Within r2SCAN with hybrid band edges, an amorphous Dy₀.₉Zr₀.₁O₁.₅₅/GaN gate stack (remark: a learned potential made the glass; this method failed a lab check: barrier for electrons; 4f levels left out) is found to have an electron barrier height of 1.118 eV.
Within r2SCAN with HSE06 band edges, ScH2 on AlN(000-1) (remark: this method failed its lab check) is found to have an E_c − E_F at the interface of 2.24 eV and an E_F − E_v at the interface of 3.37 eV.
a Ni(111)/SrCuAs(0001) junction was studied in r2SCAN+rVV10 (remark: this method failed a lab check: work of separation), where its separation work equals 1.23 J/m2.
a ThTe(110)/cubic CdSe(110) junction was studied in r2SCAN+rVV10, where its shortest interatomic distance across the interface equals 2.90 angstrom and its interface dipole equals -1.82 eV.
Within a dielectric-dependent hybrid+SOC, the interface of PbHfO₃ with BaHf₀.₇₅Sn₀.₂₅O₃ (substrate: BaHf₀.₇₅Sn₀.₂₅O₃(001)) is found to have a band offset VBM(PbHfO₃) − VBM(BaHf₀.₇₅Sn₀.₂₅O₃) of 1.084 eV, a calculated band gap E_g of PbHfO₃ of 3.042 eV and a calculated band gap E_g of BaHf₀.₇₅Sn₀.₂₅O₃ of 5.987 eV.
Within r2SCAN+rVV10 with HSE06 band edges, the BiI₃/PtSeTe vdW heterojunction is found to have a band offset CBM(BiI₃) − CBM(PtSeTe) of -0.911 eV.
crystalline Ti3Mo on amorphous Al2O3 was studied in DFT (r2SCAN) (remark: a learned potential made the glass), where its workfunction of the detached gate metal equals 4.141 eV and its work of adhesion W_ad for rigid separation equals 4.071 J/m2.
Within a dielectric-dependent hybrid+SOC, the interface of La₀.₅Bi₀.₅LuO₃ with BiYO₃ (substrate: La₀.₅Bi₀.₅LuO₃(001)) (remark: this method failed a lab check: barrier for electrons) is found to have a band offset CBM(BiYO₃) − CBM(La₀.₅Bi₀.₅LuO₃) of -0.157 eV.
Within r2SCAN+rVV10, a La₂BiO₂(103)/Ta₂O₅(110) junction is found to have a shortest interatomic distance across the interface of 1.92 angstrom and an interface dipole of 0.04 eV.
a cubic HfO₂(110)/Nb₂O₅(100) junction was studied in r2SCAN+rVV10, where its separation work equals 2.32 J/m2, its shortest interatomic distance across the interface equals 1.93 angstrom and its interface dipole equals -2.61 eV.
crystalline Ir₃Tc on amorphous ZrO₂, interfacial oxygen 7 nm⁻² was studied in r2SCAN with HSE06 band edges (remark: a learned potential made the glass; doubtful), where its E_F − E_v at the interface equals 2.388 eV.
ZrCr2 on H-terminated diamond(111) was studied in r2SCAN with HSE06 band edges (remark: this method failed its lab check), where its E_c − E_F at the interface equals 3.55 eV and its E_F − E_v at the interface equals 1.75 eV.
WS₂(0001) deposited on SrGa₄O₇(100) was studied in r2SCAN+rVV10 with HSE06 band edges, where its band offset VBM(WS₂) − VBM(SrGa₄O₇) equals 1.56 eV and its band offset CBM(WS₂) − CBM(SrGa₄O₇) equals -1.31 eV.
Within hybrid DFT (HSE06), P incorporated on Ge or Si sites at the SiO₂/Si₀.₅Ge₀.₅(001) heterojunction interface (1.62×10¹⁴ per cm²) (remark: includes band bending; an idealized interface; this method failed its lab check) is found to have a dopant-induced potential step at the SiO₂/Si₀.₅Ge₀.₅ interface (positive when SiO₂ bands rise relative to Si₀.₅Ge₀.₅) of -0.50 eV.
Within r2SCAN+rVV10, a MoC(11-20)/AlF₃(10-11) junction is found to have a shortest interatomic distance across the interface of 2.18 angstrom and an interface dipole of -2.33 eV.
an YSF(10-10)/SiSe₂(010) junction was studied in r2SCAN+rVV10, where its separation work equals 0.22 J/m2, its shortest interatomic distance across the interface equals 2.81 angstrom and its interface dipole equals 0.15 eV.
Within a dielectric-dependent hybrid+SOC, the interface of β-Al₀.₇₅In₀.₂₅GaO₃ with β-(Al₀.₂₅Ga₀.₇₅)₂O₃ (substrate: β-Ga₂O₃(−201)) (remark: this method failed a lab check: barrier for holes) is found to have a band offset VBM(β-Al0.75In0.25GaO3) − VBM(β-(Al0.25Ga0.75)2O3) of 0.075 eV.
Within DFT (r2SCAN), ZnSe(001) with a TiSi overlayer is found to have an interfacial energy γ of 0.63 J/m2.
a Nb₃Au(100)/Y₃TaO₇(010) junction was studied in r2SCAN+rVV10 (remark: this method failed a lab check: work of separation), where its separation work equals 1.64 J/m2.
an YGe(001)/AgCl(100) stack was studied in r2SCAN+rVV10 with HSE06 band edges (remark: this method failed a lab check: a barrier's change between two metals on one substrate), where its E_c − E_F at the interface equals -0.02 eV and its E_F − E_v at the interface equals 2.37 eV.
Within r2SCAN with HSE06 band edges, MgAu on 3C-SiC(001) (remark: this method failed its lab check) is found to have an E_c − E_F at the interface of 0.40 eV and an E_F − E_v at the interface of 1.82 eV.
Within r2SCAN with HSE06 band edges, crystalline ZrAlC2 on amorphous HfO2 with 7 O/nm² between them (remark: a learned potential made the glass; doubtful) is found to have an E_F − E_v at the interface of 3.385 eV.
a Th(100)/ScN(100) junction was studied in r2SCAN+rVV10 (remark: this method failed a lab check: work of separation), where its separation work equals 1.64 J/m2.
Within r2SCAN+rVV10, Im-3m Cr(110) on Pm-3n W(110) is found to have a separation work of 4.91 J/m2, a shortest interatomic distance across the interface of 2.46 angstrom and a V_CPD of 0.16 eV.
Within r2SCAN+rVV10, P6422 TaSi2(0001) on Cmc21 Ag5SbS4(110) (remark: this method failed a lab check: work of separation) is found to have a separation work of 1.78 J/m2.
Within DFT (r2SCAN), an amorphous Si₀.₆B₀.₄O₀.₇₂N₀.₇₂/4H-SiC gate stack (remark: a learned potential made the glass) is found to have a volumetric mass density of the gate dielectric of 2.276 g cm⁻³ and an electronic contribution to the insulator's dielectric constant of 2.760.
an YH₂(110)/RbF(100) junction was studied in r2SCAN+rVV10 (remark: this method failed a lab check: work of separation), where its separation work equals 0.60 J/m2.
Within r2SCAN+rVV10, Pnma Co2Si(101) on I4/mcm Mo2B(101) is found to have a separation work of 5.32 J/m2, a shortest interatomic distance across the interface of 1.98 angstrom and a V_CPD of 0.90 eV.
Within r2SCAN+rVV10 with HSE06 band edges, C2/m HgCdO2(100) on I-42d MgSiAs2(110) is found to have a band offset VBM(HgCdO₂) − VBM(MgSiAs₂) of -1.21 eV and a band offset CBM(HgCdO₂) − CBM(MgSiAs₂) of -1.11 eV.
Within r2SCAN+rVV10 with HSE06 band edges, P21/m ZrSe3(001) on I41/amd HfSiO4(101) is found to have a band offset VBM(ZrSe₃) − VBM(HfSiO₄) of 1.09 eV and a band offset CBM(ZrSe₃) − CBM(HfSiO₄) of -5.26 eV.
Within DFT (r2SCAN), 6H-SiC(0001) with a WRh₃ overlayer is found to have an interfacial energy γ of 0.24 J/m2.
a LiPd(0001)/YAlO₃(001) junction was studied in r2SCAN+rVV10 (remark: this method failed a lab check: work of separation), where its separation work equals 1.60 J/m2.